Calculated properties

Task: estimate the SevenNet-0 (machine-learned potential) result for neutral Ca(Si) in CaSi2 (calcium disilicide) (P4332, no. 212) (24-atom cell, Si-rich).
Answer: defect formation energy 1.85 eV

Task: estimate the DFT (PBE) result for a neutral Cu interstitial in InAlN2 (P3m1) (36-atom cell, from the pure elements) (remark: doubtful: it includes the strain energy of another functional's geometry).
Answer: defect formation energy 4.01 eV

Q: What does DFT (PBEsol) give for a neutral Pa-on-Ir antisite (site 2 of 2) in PaIr3 (P4/mmm) (under +2.4% of biaxial strain in the (001) plane, 32-atom cell, Ir-rich) (remark: doubtful)?
A: The defect formation energy is 4.64 eV.

Task: estimate the r2SCAN meta-GGA result for a neutral Al-on-In antisite in InAlPSb (Pmm2) (32-atom cell, from the pure elements).
Answer: defect formation energy -0.33 eV

Q: What does TPSS give for neutral Vac(Ta) in TiTaAl6 (P4/mmm, no. 123) (32-atom cell, from the pure elements) (remark: doubtful: it includes the strain energy of another functional's geometry)?
A: The defect formation energy is 1.90 eV.

Task: estimate the DFT (PBE) result for neutral Vac(Pb) (site 1 of 3) in MgPb3O4 (P4mm, no. 99) (32-atom cell, from the pure elements) (remark: doubtful: it includes the strain energy of another functional's geometry).
Answer: defect formation energy 3.70 eV

Q: What does SevenNet-l3i5 (machine-learned potential) give for a neutral Se vacancy in TaWS2Se2 (P-6m2) (24-atom cell, from the pure elements) (remark: doubtful: it includes the strain energy of another functional's geometry)?
A: The defect formation energy is 2.40 eV.

Q: What does r2SCAN meta-GGA give for a neutral O vacancy (site 2 of 2) in Y4AsO4Cl (P2/m) (30-atom cell, from the pure elements) (remark: doubtful: it includes the strain energy of another functional's geometry)?
A: The defect formation energy is 6.82 eV.